Task: estimate the HSE06 on r²SCAN geometries result for In substituting for Si at the vacancy-type Frank partial dislocation in Si (No. 227) (Burgers vector 1/3⟨111⟩, line along ⟨110⟩, fault plane (111), core structure: 5/7 ring, with every atom fourfold, one defect per 15.4 Å of line) (remark: not checked against measurements).
Answer: most stable charge state (at the core, Fermi level at mid-gap) 1 e, most stable charge state (in the bulk, Fermi level at mid-gap) -1 e, transition level above the bulk valence band (+1/-1, at the core) 0.64 eV and transition level above the bulk valence band (0/-1, in the bulk) 0.13 eV

Q: What does HSE06 on r²SCAN geometries give for P substituting for Si at the C-core vacancy-type Frank partial dislocation in SiC (No. 186) (4H, 1/4[0001] Burgers vector, ⟨11-20⟩ line, (0001) fault, lowest core configuration found, one defect per 12.3 Å of dislocation line) (remark: not checked against measurements)?
A: The most stable charge state (at the core, Fermi level at mid-gap) is 1 e and the most stable charge state (in the bulk, Fermi level at mid-gap) is 1 e.